Q: What does r²SCAN+D3(BJ)-ATM give for orthorhombic Rb₂SnBrI₃ (Immm)?
A: The atomic volume is 46.2 Å3/atom.